DFT results

silicon carbodiimide nitride (Aea2), Se substituting for N (Se$_{N}$), at the 8b Wyckoff position with 1 C nearest neighbours, average distance 1.21 Å
functional: HSE
Se–C nearest-neighbour bond length for charge +1: 1.75 Å
Se off-site displacement, q = +1: 0.91 Å
Se–C nearest-neighbour bond length for charge 0: 1.89 Å
Se off-site displacement, q = 0: 0.81 Å
Se–Si nearest-neighbour bond length for charge -1: 2.15 Å
Se off-site displacement, q = -1: 0.94 Å